Q: What does DFT (PBEsol) give for InN₃Ti₂ [P3̄m1]?
A: The cell length a is 3.065 Å, the unit-cell parameter c is 7.652 Å, the ρ is 6.738 g cm⁻³, the mean nearest-neighbour (NN) spacing is 2.154 Å and the smallest interatomic separation is 2.101 Å.

Q: What does DFT (PBEsol) give for Co_Cu in As₂BaCu₂ [I4/mmm] (1 out of 10)?
A: The cell length a is 4.173 Å, the unit-cell parameter c is 11.49 Å, the average nearest-neighbor distance at the 4-coordinate dopant site is 2.308 Å and the relative change in mean atomic volume is -0.390 %.

Q: What does DFT (PBE) give for IrAl2 [P4/mmm]?
A: The cell length a is 4.286 Å and the unit-cell parameter c is 2.817 Å.

Task: estimate the PBE+D3(BJ) result for LiAgAu2I8 [P-1].
Answer: cell length a 4.317 Å, cell length b 7.113 Å and unit-cell parameter c 12.62 Å

Q: What does DFT (PBE) give for C substituting for N (next to 4 Al) in InAlN2 [P3m1] (25% C)?
A: The cell length a is 3.364 Å, the unit-cell parameter c is 11.30 Å, the average nearest-neighbor distance at the 4-coordinate dopant site is 2.060 Å and the relative change in mean atomic volume is 4.293 %.

Q: What does DFT (PBE) give for N_C in orthorhombic dicobalt carbide (biaxial ε∥ = +3.6% on (001), 12.5% N)?
A: The cell length a is 4.516 Å, the cell length b is 4.519 Å, the unit-cell parameter c is 2.790 Å, the average nearest-neighbor distance at the 6-coordinate dopant site is 1.901 Å and the relative change in mean atomic volume is 0.052 %.

Q: What does DFT (LDA) give for Sn_In in InN₆Sc₅ [P3̄m1] (1 out of 4)?
A: The cell length a is 3.162 Å, the unit-cell parameter c is 15.40 Å, the average nearest-neighbor distance at the 6-coordinate dopant site is 2.214 Å and the relative change in mean atomic volume is -0.265 %.

Task: estimate the DFT (PBE) result for In_Zr in Ba₂O₆SnZr [Fm3̄m] (1 out of 4).
Answer: cell length a 8.440 Å, average nearest-neighbor distance at the 6-coordinate dopant site 2.166 Å and relative change in mean atomic volume 0.807 %

Task: estimate the rVV10 result for ordered Hf₀.₇₅Zr₀.₂₅S₂ [P3̄m1].
Answer: cell length a 3.677 Å and unit-cell parameter c 23.38 Å

Task: estimate the DFT (PBEsol) result for Nb_Zr in B1 zirconium nitride (1 out of 16).
Answer: cell length a 4.543 Å, average nearest-neighbor distance at the 6-coordinate dopant site 2.272 Å and relative change in mean atomic volume -0.724 %

Q: What does DFT (PBE) give for B_Si (site 4 of 8) in Ge₃Si₈Sn [P3m1] (1 out of 24)?
A: The cell length a is 3.945 Å, the unit-cell parameter c is 19.42 Å, the average nearest-neighbor distance at the 4-coordinate dopant site is 2.111 Å and the relative change in mean atomic volume is -2.659 %.

Q: What does DFT (PBEsol) give for Cd_In in ordered In₀.₅Al₀.₅Sb [R3m] (1 out of 7)?
A: The cell length a is 4.461 Å, the unit-cell parameter c is 21.99 Å, the average nearest-neighbor distance at the 4-coordinate dopant site is 2.753 Å and the relative change in mean atomic volume is -0.471 %.

Task: estimate the DFT (r2SCAN) result for CNTiV [P4/mmm].
Answer: cell length a 2.956 Å, unit-cell parameter c 4.242 Å, ρ 5.593 g cm⁻³, mean nearest-neighbour (NN) spacing 2.090 Å and smallest interatomic separation 2.090 Å

Task: estimate the DFT (r2SCAN) result for a 2D form of ordered GaTe₀.₂₅Se₀.₂₅S₀.₅.
Answer: cell length a 3.768 Å, cell length b 6.504 Å, mean nearest-neighbour (NN) spacing 2.430 Å, geometric thickness (center to center of the outermost atoms) 4.850 Å and average bond length from Ga to its 4 closest atoms 2.451 Å

Task: estimate the DFT (r2SCAN) result for C_As (site 1 of 6) in ordered Ga₀.₅Al₀.₅As [P3m1] (1 out of 18).
Answer: cell length a 3.947 Å, unit-cell parameter c 19.58 Å, average nearest-neighbor distance at the 4-coordinate dopant site 2.007 Å and relative change in mean atomic volume -3.608 %

Q: What does DFT (PBE) give for P substituting for Si (site 4 of 5) in SiC [P3m1] (2.86% P)?
A: The cell length a is 3.091 Å, the unit-cell parameter c is 12.64 Å, the average nearest-neighbor distance at the 4-coordinate dopant site is 1.831 Å and the relative change in mean atomic volume is -0.355 %.